Calculations on single Ir atom on freestanding 1T-ZrS₂ monolayer with one S vacancy in the top S layer with HSE06+rVV10 on r2SCAN+rVV10 geometries (remark: not checked against measurements) yield a crossing barrier from the upper face to the lower face, with the landed adatom as initial state of 1.36 eV and a ΔE‡ for upward passage through the sheet, relative to the landing site on the lower face of 2.01 eV.
With HSE06 ΔSCF on r2SCAN geometries, we obtain for an In atom (with a share of the trapped electrons; neighbours O at 2.13, 2.13, 2.27, 2.48 and 2.59 Å; nearest metal Zn at 2.86 Å; 4.5 Å from the defect) at interstitial H (charge -1; as a hydroxyl; nearest metals Zn at 2.4 Å, Ga at 2.5 Å, Ga at 2.6 Å, In at 2.8 Å and Ga at 2.8 Å) in non-crystalline In–Ga–Zn oxide with [In]:[Ga]:[Zn] = 2:1:2 (remark: not checked against measurements; a learned potential made the glass; the structure isn't a minimum in HSE06; it may ionize in a larger cell; metals trap two of the electrons, and in HSE06 such forms are almost never as stable as charge +1; includes a lasting rearrangement of the glass; without the cell's charged background, about 0.2 eV higher per unit of positive charge) a core-electron binding energy shift ΔCEBE of In 3d from the In mean in the defect-free film of -0.62 eV.